{"formula": "GaNi₄Pu₂Si₃", "sg": "P4̄m2", "xc": "r2SCAN", "theoretical E_g [eV]": 0.00}